Simulation summary

orthorhombic SrCrO2 [No. 63]
functional: DFT-r2SCAN
G-modulus: 58 GPa
elastic modulus (E): 145 GPa

monoclinic PtTi2Te4 [No. 12]
functional: r2SCAN+rVV10
volume per atom: 23.8 Å^3/atom

rhombohedral CoNi2Cu2 [No. 166]
functional: DFT-PBEsol
remark: the magnetic order is undecided
net magnetization: 0.00 μB/atom

monoclinic In2CrO3 [No. 8]
functional: r2SCAN+U
remark: the magnetic order is undecided
maximum local magnetic moment: 2.45 Bohr magnetons
saturation magnetisation μ_0M_s: 0.40 T
modulus of the electron spin polarization P(EF): 4 %
energy of the lowest non-ferromagnetic order relative to the ferromagnetic state: 0.0 meV per magnetic atom

monoclinic AgMnFeO4 [No. 10]
functional: r2SCAN+U
remark: the magnetic order is undecided
maximum local magnetic moment: 3.97 Bohr magnetons
saturation magnetisation μ_0M_s: 0.25 T
energy of the lowest non-ferromagnetic order relative to the ferromagnetic state: -25 meV per magnetic atom

cubic Ti2CoNi [No. 221]
functional: DFT-r2SCAN
maximum local magnetic moment: 1.50 Bohr magnetons
saturation magnetisation μ_0M_s: 0.10 T
modulus of the electron spin polarization P(EF): 2 %
energy of the lowest non-ferromagnetic order relative to the ferromagnetic state: 10 meV per magnetic atom

monoclinic ZrO(NO3)2 [No. 4]
functional: r2SCAN+rVV10
net magnetization: 0.00 μB/atom

trigonal Ge2O3(TeO3) [No. 157]
functional: DFT-r2SCAN
heat of formation: -1.46 eV/atom

orthorhombic MgCoSiO4 [No. 62]
functional: r2SCAN+U
maximum local magnetic moment: 2.62 Bohr magnetons
saturation magnetisation μ_0M_s: 0.00 T
energy of the lowest non-ferromagnetic order relative to the ferromagnetic state: -11 meV per magnetic atom

tetragonal LiMnAs [No. 129]
functional: r2SCAN+rVV10
volumetric mass density: 4.42 g/cm^3
decomposition energy (negative if stable): -60 meV/atom
cohesion energy: 3.41 eV/atom
experimental value: density = 4.02 g/cm³ (LiMnP type, measured density)

monoclinic CrS2 [No. 12]
functional: r2SCAN+rVV10
net magnetization: 0.00 μB/atom

trigonal Mn2Pd2GaGe [No. 164]
functional: DFT-r2SCAN
maximum local magnetic moment: 4.06 Bohr magnetons
saturation magnetisation μ_0M_s: 1.01 T
modulus of the electron spin polarization P(EF): 3 %
energy of the lowest non-ferromagnetic order relative to the ferromagnetic state: 55.7 meV per magnetic atom

monoclinic Ta3Ni2Ga [No. 12]
functional: DFT-r2SCAN
volumetric mass density: 13.91 g/cm^3
decomposition energy (negative if stable): 10 meV/atom
DOS at the Fermi level: 0.71 per eV per atom

monoclinic Bi2WO7 [No. 5]
functional: r2SCAN+rVV10
volume per atom: 14.0 Å^3/atom

trigonal Ca2SnI3 [No. 156]
functional: r2SCAN+rVV10
volume per atom: 37.7 Å^3/atom

monoclinic CrRuO5 [No. 14]
functional: r2SCAN+rVV10
volumetric mass density: 5.51 g/cm^3
decomposition energy (negative if stable): 79 meV/atom
cohesion energy: 4.95 eV/atom
DOS at the Fermi level: 0.39 per eV per atom